Calculated properties

crystal, symmetry, system, method, remark, result, measured
Al2PAs, P-4m2, -1.2% [001] uniaxial strain, PBEsol on HSE06 bands + spin-orbit coupling, doubtful, "μn (⊥ stress, avg., 300 K) 575.8 cm² V⁻¹ s⁻¹; μh along the stress axis at 300 K 162.3 cm² V⁻¹ s⁻¹", -
AlBP2, P3m1, +2% [11-20] uniaxial strain, PBEsol on HSE06 bands + spin-orbit coupling, doubtful, "μn (⊥ stress, avg., 300 K) 704.9 cm² V⁻¹ s⁻¹", -
GaAlN2, R3m, +0.5% uniaxial strain along [11-20], PBEsol on HSE06 bands + spin-orbit coupling, -, "μn (⊥ stress, avg., 300 K) 1421 cm² V⁻¹ s⁻¹; orientation-averaged mobility of holes at 300 K 73.86 cm² V⁻¹ s⁻¹; μh along the stress axis at 300 K 65.60 cm² V⁻¹ s⁻¹; 300 K mobility of holes averaged over directions perpendicular to the stress 77.99 cm² V⁻¹ s⁻¹", "Al0.5Ga0.5N (alloy, P63mc): electron mobility = 74 cm²/(V s) (film, 4.4e+18 carriers per cm³, n-type, Si-In co-doped); Al0.5Ga0.5N (alloy, wurtzite, P63mc): hole mobility = 2.7 cm²/(V s) (film, 2.2e+17 carriers per cm³, p-type, Mg-doped, on AlN/sapphire template)"